First-principles data

1. non-crystalline Ga17Ge6Sb27Te50 (at.%): r2SCAN with HSE06's shift (remark: a learned potential made the glass; this method failed a lab check: Tauc gap, between like materials) computed optical band gap Eg from the Tauc plot 0.689 eV
2. non-crystalline (In2O3)0.504(Al2O3)0.265(ZrO2)0.23: r²SCAN (remark: a learned potential made the glass) low-frequency dielectric constant 15.1
3. non-crystalline Ag19Ge13Se44S24 (at.%): r2SCAN+rVV10 (remark: a learned potential made the glass) gravimetric density 4.816 g/cm3, Young's modulus (Y) 25.1 GPa, average number of nearest neighbors per atom 3.26, average nearest-neighbor bond length 2.490 Å, formation energy per atom -0.0704 eV atom⁻¹
4. amorphous Si55Ge45 oxide: r2SCAN+rVV10 (remark: a learned potential made the glass) gravimetric density 2.826 g/cm3, Young's modulus (Y) 54.8 GPa, mean cationic coordination number ⟨CN⟩ 4.00, average nearest-neighbor bond length 1.677 Å, formation energy per atom -2.41 eV atom⁻¹
5. amorphous Ge32Ga10Se58: r2SCAN with HSE06's shift (remark: a learned potential made the glass) optical constant n at 1550 nm 2.865
6. amorphous Al78La22 oxynitride with 32% N: r2SCAN with HSE06's shift (remark: a learned potential made the glass) optical constant n at 633 nm 1.942
7. amorphous Ge34Se43Te23: r2SCAN with HSE06's shift (remark: a learned potential made the glass; this method failed a lab check: Tauc gap, between like materials) computed optical band gap Eg from the Tauc plot 1.12 eV
8. amorphous Si56Ba31Al13 oxynitride with 14% N: r2SCAN+rVV10 (remark: a learned potential made the glass) gravimetric density 3.737 g/cm3, Young's modulus (Y) 69.4 GPa, mean cationic coordination number ⟨CN⟩ 5.18, average nearest-neighbor bond length 2.220 Å, formation energy per atom -2.87 eV atom⁻¹
9. non-crystalline Ge5As8Se87 (at.%): r2SCAN+rVV10 (remark: a learned potential made the glass) gravimetric density 4.210 g/cm3, Young's modulus (Y) 11.3 GPa, average number of nearest neighbors per atom 2.18, average nearest-neighbor bond length 2.377 Å, formation energy per atom 0.0279 eV atom⁻¹
10. non-crystalline (Ta2O5)0.432(Nb2O5)0.168(ZrO2)0.24(HfO2)0.16: r2SCAN+rVV10 (remark: a learned potential made the glass) gravimetric density 6.833 g/cm3, Young's modulus (Y) 98.2 GPa, mean cationic coordination number ⟨CN⟩ 5.91, average nearest-neighbor bond length 2.012 Å, formation energy per atom -3.13 eV atom⁻¹
11. non-crystalline Hf0.74Si0.26O1.58N0.28: r2SCAN with HSE06's shift (remark: a learned potential made the glass) computed optical band gap Eg from the Tauc plot 4.45 eV, optical constant n at 633 nm 2.061
12. amorphous Ge40S36Se24: r2SCAN with HSE06's shift (remark: a learned potential made the glass; this method failed a lab check: Tauc gap, between like materials) computed optical band gap Eg from the Tauc plot 1.35 eV
13. non-crystalline Ge7Sb12Se81 (at.%): r2SCAN with HSE06's shift (remark: a learned potential made the glass; this method failed a lab check: Tauc gap, between like materials) computed optical band gap Eg from the Tauc plot 1.52 eV
14. amorphous Al58Ta42 oxide: r2SCAN with HSE06's shift (remark: a learned potential made the glass) computed optical band gap Eg from the Tauc plot 5.00 eV, optical constant n at 633 nm 1.873
15. non-crystalline (MgO)0.714(Al2O3)0.19(SiO2)0.095: a learned potential specific mass 2.870 g/cm3, atom density 85.45 atoms/nm³, mean cationic coordination number 4.56
16. amorphous Co48Fe38P14: r²SCAN (remark: a learned potential made the glass) gravimetric density 7.835 g/cm3, average number of nearest neighbors per atom 12.4, average nearest-neighbor bond length 2.536 Å, formation energy per atom -0.0636 eV atom⁻¹